Calculated properties

rev-vdW-DF2//r2SCAN+rVV10 run on a-SiO2 (4.1 OH/nm²), dicarbonyl(methylcyclopentadienyl)(nitrosyl)molybdenum adsorbed, 1.45 nm² supercell (remark: not checked against measurements; one patch of a glass that a learned potential made; the slab has a lower form) finished: E_ads of the molecule (negative = bound) = -1.04 eV